Calculated properties

We ran ωB97M-V//ωB97X-D3(BJ) on gaseous MoCl5(OSiMe3) (name: pentachloro(trimethylsiloxo)molybdenum) and found that its negative-ion energy change on relaxing from the neutral's geometry is -0.30 eV.